With PET-OMat-S+D3(BJ) (machine-learned potential), we obtain for MoWN4 (Pmm2) an excess enthalpy over a mechanical mixture of P-6m2 MoN2 and P-6m2 WN2 of -0.262 meV per atom.